{"formula": "4H-SiC", "case": "Ti–H complex (Ti(Si)–H(i))", "xc": "r2SCAN meta-GGA", "transition level (1+/1-) above Ev [eV]": 1.43}
{"formula": "pyrochlore Ca2Ir2O7", "case": "(110)-oriented surface, top layer 2 O, then CaIr", "xc": "r2SCAN meta-GGA", "work function [eV]": 4.90}
{"formula": "Sc4CSb2", "sg": "I4/mmm, No. 139", "case": "(103)-oriented surface, top layer half a plane of Sc, then Sc and Sb", "xc": "r2SCAN meta-GGA", "work function [eV]": 3.01}
{"formula": "Cr2Ga0.75Ge0.25C", "sg": "P6_3/mmc, No. 194", "case": "chemically disordered alloy", "xc": "r2SCAN meta-GGA", "mean absolute spin magnetic moment within Cr atomic spheres [μ_B]": 1.83, "mean absolute spin magnetic moment within Ga atomic spheres [μ_B]": 0.09, "mean absolute spin magnetic moment within Ge atomic spheres [μ_B]": 0.12}
{"formula": "BaGe2O5", "sg": "Cmce, No. 64", "case": "As replacing Ge, on the 8f position with (x, y, z) = (0, 0.17, 0.82)", "xc": "r2SCAN with HSE06 band edges", "N_unpaired (q = +1)": 0.00, "N_unpaired (q = 0)": 1, "N_unpaired (q = -1)": 0.00}
{"formula": "Ba(N3)2", "sg": "P2_1/m, No. 11", "case": "Si replacing N, Wyckoff position 2e at (0.35, 0.25, 0.89)", "xc": "r2SCAN with HSE06 band edges", "remark": "further charges may be stable", "N_unpaired (q = +3)": 0.00, "N_unpaired (q = +2)": 1, "N_unpaired (q = 0)": 1, "N_unpaired (q = -1)": 0.00}
{"formula": "Ni8GeSi7", "sg": "P-1", "case": "(01-1) surface, ending in Ni over Si, Si and Ni", "xc": "r2SCAN meta-GGA", "surface energy γ [J/m2]": 1.84}
{"formula": "AgBi2InS5", "sg": "Cmc21", "case": "Mg on In's site, in the growth that favours it most", "xc": "r2SCAN with HSE06 band edges", "remark": "further charges may be stable", "ΔHf (EF = E_VBM + Eg/2) [eV]": -0.13}
{"formula": "orthorhombic AgInS2", "case": "(110)-oriented surface, top layer AgS, then AgS and InS, from the bulk band edges", "xc": "r2SCAN meta-GGA", "electron affinity [eV]": 5.39}
{"formula": "MgBe2Te3", "sg": "Cc, No. 9", "case": "N replacing Te, 4a site, fractional coordinates 0.36, 0.4, 0.1, growth limit where the defect forms most readily", "xc": "r2SCAN+rVV10 with HSE06 band edges", "ΔHf (EF = E_VBM + Eg/2) [eV]": 1.70}
{"formula": "BiCuW2O8", "sg": "P-1, No. 2", "case": "O monovacancy, Wyckoff 2i, x = 0.5, y = 0.73, z = 0.92, growth conditions giving the defect its lowest formation energy", "xc": "r2SCAN with HSE06 band edges", "ΔHf (EF = E_VBM + Eg/2) [eV]": 3.14}
{"formula": "BaHfS3", "sg": "Pnma", "case": "(001) surface, ending in 2 S over S, from the bulk band edges", "xc": "r2SCAN meta-GGA", "electron affinity [eV]": 4.73}